DFT results

At the v2-sregTM level, the neutral magnesium vacancy (next to 2 Mg and 6 Pd) in Mg4 Pd3 [No. 148] (cell size N$_{atoms}$ = 28) shows a density of states within about 0.4 eV of the Fermi level of 0.402 states/eV per atom.
According to DFT-r2SCAN, the Hf2 Zn1 (100) surface [No. 139] (6.4 Å thick layer) has a work function of 4.0 eV.
At the HSE12s level, Al3 As5 B1 In1 [No. 160] shows a theoretical widest gap near the Fermi level of 0.302 eV and a theoretical gap between filled and empty levels of 0.302 eV.
According to DFT-r2SCAN, C7 Ta4 Zr3 [No. 2] has a lattice constant a of 3.223 Å, a lattice constant b of 3.223 Å and a lattice constant c of 18.56 Å.
According to PET-OMat-S (machine-learned potential), As1 Co4 P3 S4 [No. 8] has a transverse speed of sound in a polycrystal of 4.343 km/s and an elastic Debye temperature of 594.0 K.
At the DFT-PBEsol level, the Au1 Ru1 Ta1 (110) surface [No. 107] (4.7 Å thick layer) shows a surface energy of 2.0 J/m².
At the DFT-PBEsol level, the Al4 Co1 Ir1 Ni2 (100) surface [No. 107] (10.0 Å thick layer) shows a density of states within about 0.2 eV of the Fermi level of 0.507 states/eV per atom.
According to r2SCAN+D3(BJ), Ag1 Au1 Cs2 F6 [No. 139] has a mean electron effective mass of 1.38 electron masses.
According to rev-vdW-DF2, silicon-site indium (next to 1 Mo, 5 Pt and 2 Si) in Mo1 Pt2 Si3 [No. 26] (1 in every 12 substituted) has a density of states within about 0.4 eV of the Fermi level of 0.216 states/eV per atom.
At the PET-OMAD-S+D3(BJ) (machine-learned potential) level, Ba2 Pd1 S1 [No. 74] shows a formation energy of -1.2 eV per atom.
At the r2SCAN+SOC level, the Ag1 Ba1 Si1 (100) surface [No. 71] (6.7 Å thick layer) (remark: doubtful: it includes the strain energy of another functional's geometry) shows a surface energy of 0.8 J/m².
According to DFT-r2SCAN, Hf1 Pt7 [No. 69] has a volume of 16 Å³ per atom.
According to DFT-HSE06, antimony-site arsenic in Hf3 Sb1 [No. 1] (1 in every 8 substituted) (remark: doubtful: it includes the strain energy of another functional's geometry) has a substitution energy of -0.9 eV.
According to r2SCAN+SOC, a neutral copper-on-tantalum antisite defect in Cu1 Ge2 Ta1 [No. 129] (cell size N$_{atoms}$ = 32) has a density of states within about 0.4 eV of the Fermi level of 0.235 states/eV per atom.
According to rigid-ion Morse (force field), Ca1 O3 Sr2 [No. 164] has a bulk modulus of 88 GPa.
According to rVV10, a neutral tellurium-on-tin antisite defect (site 2 of 2) in Pt1 S3 Sn1 Te1 [No. 8] (24-atom cell, chemical potentials of the pure elements) has a formation energy of 1.4 eV.